An O atom (bonded to 1 In, 2 Ga and 1 Zn; to 1 In and 2 Ga without the defect; 3.36 Å from the defect) at an O vacancy holding two H (charge +2; as one H on metal and a hydroxyl; the missing O was bonded to 2 In, 1 Ga and 1 Zn; nearest metals Ga at 1.7 Å, Zn at 2.2 Å, In at 2.3 Å, In at 2.3 Å and In at 3.7 Å) in amorphous InGaZnO4 (cooled at 270 K/ps) was studied in HSE06 on r2SCAN geometries (remark: such values missed their lab check; a learned potential made the glass), where its ¹⁷O quadrupole coupling C_Q (eQV_zz/h) equals -3.70 MHz.